First-principles data

compound  case  functional  remark  result
α-cristobalite SiO2(101) with 4.9 single silanols per nm²  band of the Si-O stretch of O bonded to Mo and Si (mixed with the rock of CH3 bonded to N; one mode per cell) at the reacting site after the step O-H* + Mo(NtBu)2(NMe2)2 → O-Mo(NtBu)2(NMe2)* + HNMe2, 1.6 nm² cell  rev-vdW-DF2  the product may have lower forms  mean internuclear distance r of the bonds taking part in the stretch 1.609 Å
H–Si(110) (one Si–H bond per surface Si)  band of the antisymmetric Si-C stretch of CH3 bonded to Si (mixed with the rock of CH3 bonded to Si; 2 modes per cell) at the reacting site after the step Si-H* + SiMe3(NMe2) → Si-SiMe3* + HNMe2, A_cell = 1.3 nm²  rev-vdW-DF2  the product may have lower forms  mean internuclear distance r of the bonds taking part in the stretch 1.886 Å
clean Ru(0001)  band of the antisymmetric C-H stretch of CH3 bonded to three Ru (4 modes per cell) at the reacting site before the step AlMe2* → AlMe* + Me* (earlier: AlMe3 monomer dissociates at its bond to Me), A_cell = 1.0 nm²  PBEsol  one Me had left the Al atom beforehand, which the equation doesn't show; other bonds also changed, which the equation doesn't show  mean internuclear distance r of the bonds taking part in the stretch 1.135 Å
hydroxylated monoclinic HfO2(001), with 7.6 bridging OH per nm²  band of the Mo-O stretch of O bonded to Mo (one mode per cell) at the reacting site before the step O-H* + O-MoO2Cl* → (O)2MoO2* + HCl (earlier: MoO2Cl2 binds at O-H and loses Cl as HCl), 1.1 nm² cell  r2SCAN+rVV10  -  mean internuclear distance r of the bonds taking part in the stretch 1.689 Å; Cartesian force constant of the bonded pair projected onto the bond axis 47.0 eV/Å²
clean Mo(110)  band of the Ti-Cl stretch of Cl bonded to Mo and Ti (one mode per cell) at the reacting site before the step TiCl2* → TiCl* + Cl* (earlier: TiCl4 dissociates at its bond to Cl, then the fragment gives Cl to the face), A_cell = 1.1 nm²  PBEsol  -  mean internuclear distance r of the bonds taking part in the stretch 2.306 Å
(0001) surface of β-Si₃N₄ bearing 6.0 NH₂ and 6.0 NH per square nanometer  band of the antisymmetric N-H stretch of NH2 bonded to Si (one mode per cell) at the reacting site after the step N-HfCl(NH2)2* + NH3 → N-Hf(NH2)3* + HCl (earlier: HfCl4 binds at N-H and loses Cl as HCl, then NH3 replaces the grafted group's Cl with NH2, releasing HCl (twice)), A_cell = 1.5 nm²  rev-vdW-DF2  the product may have lower forms  mean internuclear distance r of the bonds taking part in the stretch 1.023 Å
amorphous InGaZnO₄ surface model (OH coverage = 6.9 nm⁻²)  band of the Mo-O stretch of O bonded to Mo (the higher in wavenumber of 2 such; one mode per cell) at the reacting site after the step O-H* + O-MoO2Cl* → (O)2MoO2* + HCl (earlier: MoO2Cl2 binds at O-H and loses Cl as HCl), A_cell = 1.2 nm²  r2SCAN+rVV10  one small patch, and a learned potential made the glass; the product may have lower forms  mean internuclear distance r of the bonds taking part in the stretch 1.693 Å; Cartesian force constant of the bonded pair projected onto the bond axis 49.1 eV/Å²
clean Al(111)  band of the Al-C stretch of C bonded to Al and O (one mode per cell) at the reacting site after the step Mo(CO)6 → Mo(CO)5* + CO*, A_cell = 1.1 nm²  rev-vdW-DF2  the product may have lower forms  mean internuclear distance r of the bonds taking part in the stretch 2.026 Å